Computed values

Calculations on a surface N atom (bonded to H and Si, and to Si of the adsorbate; level with the adsorbate-free surface's top heavy atom) beside the adsorbed product of the step N-H* + N-Si(SiCl3)Cl2* → (N)2Si(SiCl3)Cl* + HCl (earlier: Si2Cl6 binds at N-H and loses Cl as HCl; SiCl3 = trichlorosilyl) on (0001) surface of β-Si3N4 with NH2 and NH coverages of 6.0 and 6.0 nm⁻² (surface concentration Γ = 0.67 nm⁻²) with PBEsol ΔSCF on r2SCAN+rVV10 geometries (remark: its lab check passed, but had no case like this; the product may have lower forms) yield a core-level N 1s binding energy (from the vacuum level of the adsorbate-free surface, calibrated to one measured line) of 401.54 eV and a core-level N 1s binding-energy shift (relative to the substrate's own line) of 0.98 eV.
With PBEsol ΔSCF on r2SCAN+rVV10 geometries, we obtain for an N atom (bonded to 2 H and C, and to Si of the surface) of intact adsorbed BuNH2 on dried non-crystalline SiO2 with strained, surface-exposed Si and free OH at an areal density of 1.4 nm⁻² (surface concentration Γ = 0.69 nm⁻²) (remark: its lab check passed, but had no case like this; one small patch, and a learned potential made the glass; the surface is metastable, as it has a lower form) a core-level N 1s binding energy (from the vacuum level of the adsorbate-free surface, calibrated to one measured line) of 407.44 eV.